When FeCoPtNi in Pmmm (-1.6% biaxial strain in the (010) plane) is calculated with optB88-vdW, the volume is 12.3 Å³ per atom. When ZrSi<sub>3</sub>C<sub>2</sub>Ge<sub>2</sub> in P3m1, No. 156 (at 6 GPa) is calculated with rev-vdW-DF2, the volume is 14.5 Å³ per atom. We ran r2SCAN+D4 on GaBNAs in P-6m2, No. 187 and found that its volume is 17.5 Å³ per atom. When diopside (calcium magnesium metasilicate) (-0.75% [010] uniaxial strain) is calculated with PBE+D3(BJ), the computed E<sub>g</sub>^dir is 4.940 eV. When GaBPSb in P3m1, No. 156 ((10-10) in-plane biaxial strain of +1.6%, no out-of-plane cell relaxation) is calculated with PBEsol, the computed bandgap is 0.40 eV. We ran LDA on cesium auride in Pm-3m, No. 221 (-0.75% [111] uniaxial strain) (remark: doubtful) and found that its average high-frequency dielectric constant is 7.194 and its n<sub>∞</sub> (orientational average) is 2.682. We ran PBEsol on intermetallic Ni<sub>2</sub>SnBi in P-6m2, No. 187 (keeping the Cu<sub>2</sub>SnBi lattice) and found that its mean nearest-neighbour (NN) spacing is 2.611 Å and its average nearest-neighbor distance at the 8-coordinate Ni site is 2.698 Å. We ran optB88-vdW on GeSi<sub>9</sub> in I-4m2, No. 119 (+1.6% [100] uniaxial strain) and found that its hole effective mass (harmonic mean over directions) is 0.215 m₀. We ran WC on Si<sub>6</sub>O in P-31c, No. 163 (keeping the Ge<sub>6</sub>O lattice) and found that its D(E) averaged from about 0.4 eV below to about 0.4 eV above E<sub>F</sub> is 0.438 states/eV per atom. When intermetallic WMo<sub>2</sub>Al in Ama2, No. 40 (-1.2% [001] uniaxial strain) is calculated with r2SCAN, the D(E) averaged from about 0.2 eV below to about 0.2 eV above E<sub>F</sub> is 0.425 states/eV per atom, the strain energy per atom is 2.280 meV/atom and the uniaxial stress (+ tensile, − compressive) is -3.954 GPa. We ran PBE on K<sub>2</sub>ClBr in R-3m, No. 166 (+1.5% equibiaxial strain in (0001)) (remark: without LO-TO splitting) and found that its highest optical phonon frequency at Γ is 140 1/cm. When Cd<sub>2</sub>AsI in P3m1, No. 156 is calculated with HSE06, the computed E<sub>g</sub>^dir is 0.526 eV. When In<sub>2</sub>GaPSb<sub>2</sub> in P3m1, No. 156 is calculated with PET-OMAD-S (machine-learned potential), the formation energy from the elements is -0.10 eV per atom. We ran PBEsol on Au2CuSn3 in P63/mcm (remark: without LO-TO splitting) and found that its highest optical phonon frequency at Γ is 196 1/cm. When 4H-Ge in P63/mmc (+3% biaxial strain in the (0001) plane, other dimensions held) is calculated with Tersoff (force field), the strain energy per atom is 23.14 meV/atom and the average in-plane normal stress (+ tensile, − compressive) is 5.103 GPa. We ran SCAN on CoNi2Si6 in Immm (remark: doubtful: it includes the strain energy of another functional's geometry) and found that its formation energy from the elements is -0.41 eV per atom.